First-principles data

amorphous gallium-zinc oxide (1:5 Ga:Zn), Zn atom (bonded to 4 O; to 5 O without the defect; 2.30 Å from the defect) at an O vacancy holding two H (charge +2; as one H on metal and a hydroxyl; the missing O was bonded to 1 Ga and 3 Zn; nearest metals Ga at 1.7 Å, Zn at 2.1 Å, Zn at 2.1 Å, Zn at 2.3 Å and Zn at 3.4 Å); r2SCAN meta-GGA (remark: such values missed their lab check; a learned potential made the glass; the sign means little, as η is near 1); nuclear quadrupole coupling constant C_Q of ⁶⁷Zn 21.6 MHz; quadrupolar asymmetry parameter η_Q 0.98
amorphous In-Zn oxide (In:Zn = 1:5), Zn atom (bonded to 4 O; 2.32 Å from the defect) at an O vacancy holding two H (charge +2; as one H on metal and a hydroxyl; the missing O was bonded to 4 Zn; nearest metals Zn at 1.7 Å, Zn at 2.0 Å, Zn at 2.2 Å, Zn at 2.6 Å and In at 3.1 Å); HSE06 on r²SCAN geometries (remark: such values missed their lab check; a learned potential made the glass; includes a lasting rearrangement of the glass); nuclear quadrupole coupling constant C_Q of ⁶⁷Zn -15.1 MHz
amorphous InGaZnO4 quenched at 3 K/ps, Zn atom (bonded to 4 O; 2.42 Å from the defect) (the higher in coupling of 2 such) at interstitial H (charge +1; as a hydroxyl; nearest metals Ga at 2.2 Å, Zn at 2.4 Å, Zn at 2.4 Å, Zn at 2.5 Å and In at 2.7 Å); HSE06 on r²SCAN geometries (remark: such values missed their lab check; a learned potential made the glass; the sign means little, as η is near 1); nuclear quadrupole coupling constant C_Q of ⁶⁷Zn -9.5 MHz
amorphous Ga-Zn oxide (Ga:Zn = 1:1), Zn atom (bonded to 4 O; 3.03 Å from the defect) at interstitial H (charge +1; as a hydroxyl; nearest metals Ga at 2.3 Å, Ga at 2.3 Å, Zn at 2.4 Å, Ga at 2.7 Å and Zn at 3.0 Å); HSE06 on r²SCAN geometries (remark: such values missed their lab check; a learned potential made the glass; includes a lasting rearrangement of the glass; the sign means little, as η is near 1); nuclear quadrupole coupling constant C_Q of ⁶⁷Zn -20.9 MHz
amorphous Ga-Zn oxide (Ga:Zn = 1:2), Zn atom (bonded to 4 O; 3.84 Å from the defect) at an O vacancy holding two H (charge 0; as two H on metals; the missing O was bonded to 1 Ga and 3 Zn; nearest metals Ga at 1.7 Å, Zn at 2.2 Å, Zn at 2.4 Å, Zn at 2.5 Å and Zn at 3.3 Å); LAK on r²SCAN geometries (remark: such values missed their lab check; a learned potential made the glass; includes a lasting rearrangement of the glass); nuclear quadrupole coupling constant C_Q of ⁶⁷Zn 22.8 MHz
amorphous indium-zinc oxide (1:3 In:Zn), Zn atom (bonded to 4 O at 1.96 to 2.15 Å), quenched sample no. 5, free of defects; r2SCAN meta-GGA (remark: such values missed their lab check; a learned potential made the glass); nuclear quadrupole coupling constant C_Q of ⁶⁷Zn 21.6 MHz; quadrupolar asymmetry parameter η_Q 0.57
amorphous gallium-zinc oxide (2:1 Ga:Zn), Zn atom (bonded to 4 O; 3.46 Å from the defect) at interstitial H (charge -1; as H on metal; nearest metals Ga at 1.6 Å, Zn at 2.1 Å, Zn at 2.8 Å, Ga at 2.9 Å and Zn at 3.5 Å); LAK on r²SCAN geometries (remark: such values missed their lab check; a learned potential made the glass; usually not the lowest form at this charge; includes a lasting rearrangement of the glass); nuclear quadrupole coupling constant C_Q of ⁶⁷Zn -24.4 MHz
In-Ga-Zn oxide (amorphous, 2:1:3 metal atomic ratio), Zn atom (bonded to 4 O; 2.33 Å from the defect) at interstitial H (charge -1; as a hydroxyl; nearest metals Zn at 2.1 Å, Zn at 2.3 Å, Zn at 2.4 Å, In at 2.5 Å and In at 2.7 Å); LAK on r²SCAN geometries (remark: such values missed their lab check; a learned potential made the glass; the structure isn't a minimum in HSE06; metals trap two of the electrons, and in HSE06 such forms are almost never as stable as charge +1; includes a lasting rearrangement of the glass); nuclear quadrupole coupling constant C_Q of ⁶⁷Zn 28.5 MHz